First-principles data

DFT (LDA) predicts that rhombohedral CdUO$_{4}$ has a calculated min. direct gap of 2.171 eV.
SevenNet-0 (machine-learned potential) predicts that chalcopyrite AlCuSe$_{2}$ has a ΔH$_{f}$ of -0.65 eV atom⁻¹.
HSE06+D3(BJ) predicts that CBr$_{3}$F [#62] (external pressure of 6 GPa) has a calculated min. direct gap of 4.637 eV.
M06-SX predicts that SnFe$_{2}$Ba$_{3}$O$_{9}$ [#164] has a net spin moment of 0.53 μB/atom.